- NiAs-type CuSn in P63/mmc: r²SCAN + Boltzmann transport (remark: this method missed its lab check) electron mean free path λ along a at 295 K, from the ρλ product and the phonon-limited resistivity 16.3 nm, electron mean free path λ along c at 295 K, from the ρλ product and the phonon-limited resistivity 14.4 nm, current-weighted electron mean free path along the a axis at 295 K 16.8 nm, current-weighted electron mean free path along the c axis at 295 K 15.9 nm